DFT results

Bi monomer on Pd(111)
functional: PBEsol
adatom–Pd bond length (shortest) at the most stable site: 2.60 Å
height h at the preferred adsorption site, above the top atom of the clean surface: 2.02 Å
Bader charge at the preferred adsorption site: 0.62 e
unsigned Hirshfeld spin moment of the adatom in its ground-state adsorption site: 0.00 μ_B
hcp versus fcc hollow energy difference, hcp minus fcc: -0.021 eV